Simulation summary

Calculations on Co_Mo in 3R-MoS2 in R3m with HSE06 yield a distance between Co and its nearest neighbor S in the 0 charge state of 2.41 Å, a magnitude of the Co displacement from its lattice site for defect charge 0 of 0.08 Å, a distance between Co and its nearest neighbor S in the -1 charge state of 2.40 Å, a magnitude of the Co displacement from its lattice site for defect charge -1 of 0.05 Å, a distance between Co and its nearest neighbor S in the -2 charge state of 2.40 Å and a magnitude of the Co displacement from its lattice site for defect charge -2 of 0.02 Å.